- CaCl4 in P-1: PBEsol heat of formation -1.5 eV/atom
- PdAg5 in P-62m: optB88-vdW (remark: doubtful: it includes the strain energy of another functional's geometry) heat of formation 0.0 eV/atom
- Pb5SrSi2Cl4 in C2/m: LDA (remark: doubtful: it includes the strain energy of another functional's geometry) heat of formation -0.7 eV/atom
- HfAl2N2 in R-3m: rVV10 heat of formation -1.0 eV/atom
- Rb3AuI2 in I4/mmm: r²SCAN heat of formation -1.3 eV/atom
- InLaSe3 in Pnma: r²SCAN+SOC (remark: doubtful: it includes the strain energy of another functional's geometry) heat of formation -1.5 eV/atom
- Ga5P2Sb3 in R3m: HSE06 heat of formation -0.3 eV/atom
- ZnTiSc2 in P4/mmm: r²SCAN+rVV10 (remark: doubtful: it includes the strain energy of another functional's geometry) heat of formation -0.1 eV/atom